Computed values

We ran optB88-vdW//rev-vdW-DF2 on the reaction Ta(NH3)Br5* → Ta(NH2)Br5* + H* on N-terminated ε-TaN(10-11) (remark: this method puts whole depositions too far uphill) and found that its ΔE_rxn (species adsorbed separately) is -1.31 eV. When an In atom (bonded to 6 O; 3.41 Å from the defect) at an O vacancy holding one H (charge +1; as H on metal; the missing O was bonded to 1 In and 3 Ga; nearest metals Ga at 2.0 Å, Ga at 2.3 Å, Ga at 2.4 Å, In at 2.5 Å and Ga at 3.7 Å) in amorphous InGaZnO4 (a-InGaZnO4) is calculated with HSE06 on r2SCAN geometries (remark: such values missed their lab check, which had only other elements; a learned potential made the glass; the sign means little, as η is near 1), the ¹¹⁵In NMR quadrupolar coupling parameter C_Q is 184 MHz.